Calculated properties

compound  space group  case  theory  calculated band gap Eg [eV]
rhombohedral Cd3 Pb1 S4  R3m  -  PBE  1.38
triclinic P2 Pt1 Sn3  P1  -0.8% (001) biaxial strain  PBEsol  0.00